## Hg<sub>3</sub>Se<sub>2</sub>Te [P3m1]
Stillinger-Weber (force field) results
lowest optical-branch frequency at the BZ center (negative for an imaginary mode): 34.70 cm⁻¹

## BaPbTi2O6 [P4/mmm]
PBE+U results
remark: doubtful
average electron effective mass: 0.73 m₀

## HfPtS<sub>4</sub> [P2/m], (100) plane strained biaxially by -2.4%
SCAN results
calculated lowest direct bandgap: 1.127 eV

## ScGeSbTe<sub>4</sub> [I-4m2], (001) plane strained biaxially by -0.75%
PET-OMAD-S (machine-learned potential) results
strain energy per atom: 1.410 meV atom⁻¹
direction-averaged in-plane stress σ<sub>ip</sub> (positive for tension): -1.046 GPa